Computed values

Compound  Symmetry  System  Theory  Remark  Frequency below which phonons carry 50% of the heat [THz]  Phonon mean free path (MFP) at which cumulative κ reaches 50% of the total [nm]
4H-SiC  P63mc  Mo on C's site, 4H polytype, hexagonal (h) C site, charge +2, Mo relaxed off the site, like an interstitial beside a vacancy, no free-carrier scattering, 1e20 defects/cm³, 300 K, relaxation-time approximation  r2SCAN + T-matrix and Boltzmann transport  this method missed its lab check on dopants that give free carriers; the defect's scattering is probably a little low  2.1  2100